Crystal & Space group & Case & Theory & Remark & Result \\
\hline
single H trapped at an O vacancy in amorphous Sn–Zn–O with an Sn:Zn cation ratio of 1:2 & - & defect charge -1, H bridging Zn and Sn at 1.75 and 2.00 Å respectively, H to nearest O 2.39 Å & r²SCAN & a learned potential made the glass; this method's wavenumbers just missed their lab check & highest harmonic wavenumber of H 1235 cm-1; Bader charge of H -0.51 e \\
alpha-Al$_2$O$_3$ & R$\bar{3}$c, rhombohedral & Cl–Mg complex (Cl$_\text{O}$–Mg$_\text{Al}$), charge +1, spin 1/2, about C1 symmetry, nucleus: Mg with 4 O at 1.86 to 2.22 Å and 1 Cl at 2.32 Å, part of the defect, 2.62 Å from the atom with the most spin & DD-PBE0 on HSE06 geometries & this charge is never the stable one; the isotropic part lacks core polarization & isotropic ²⁵Mg hyperfine coupling a 1.19 MHz; axial ²⁵Mg hyperfine coupling b (A∥ = a + 2b) -0.21 MHz \\